First-principles data

Compound & Space group & Case & Method & Remark & Electron effective mass m* [m0] \\
\hline
Tl$_3$AsSe$_2$S & Cm, #8 & -0.8% axial strain in the [001] direction & DFT (PBEsol) & - & 0.52 \\
Ru2Ge3 & P-4c2 & +1.5% biaxial strain in the (001) plane & PW91 & doubtful: the gap is so narrow that the bands may be inverted & 1.99 \\
Y$_2$InGaO$_6$ & P$\bar{6}$m2, #187 & under biaxial strain of +3% in the (0001) plane, other dimensions fixed & DFT (PBEsol) & - & 0.36 \\
ordered CdSe$_{0.25}$Te$_{0.75}$ & P3m1, #156 & -1% (0001) biaxial strain & DFT (PBE) & doubtful: the gap is so narrow that the bands may be inverted & 0.04 \\
CdBr$_2$ & - & 2D slab & DFT-LDA & - & 0.35 \\
ordered Sn$_{0.5}$Si$_{0.5}$O$_2$ & P2, #3 & - & DFT-LDA & - & 0.55 \\
Ag2PbO2 & C2/c & -1% uniaxial strain along [100] & WC & - & 0.44 \\
KO$_4$Cl & I4$_1$/a, #88 & - & r2SCAN meta-GGA & - & 0.61 \\
ordered AlSe$_{0.75}$S$_{0.25}$ & P3m1, #156 & - & PBE+D3(BJ) & - & 0.48 \\
MgZnAl$_4$O$_8$ & F$\bar{4}$3m, #216 & - & r2SCAN meta-GGA & - & 0.38 \\
TiSn2SSe5 & P3m1 & - & MS2 & - & 0.72 \\
KLaHfO$_4$ & P4/nmm, #129 & - & DFT (PBEsol) & - & 1.09 \\